Calculated properties

With r2SCAN+rVV10, we obtain for antipolar orthorhombic (Pbca) HfO2 with Al on 12.5% of the cation sites and compensating vacancies on 3.12% of the O sites, with the dopants filling adjacent cation planes in turn, normal to the polar phase's b axis (stress-free, Hf28Al4O62 cell) a volume per cation site of 32.10 Å³. With r2SCAN+rVV10, we obtain for antipolar orthorhombic (Pbca) ZrO2 with Mn on 6.25% of the cation sites and compensating vacancies on 3.12% of the O sites (stress-free, one quasi-random Zr30Mn2O62 cell) a volume per cation site of 33.70 Å³ and a net spin moment of the cell (from a start with parallel spins) of 10 μB.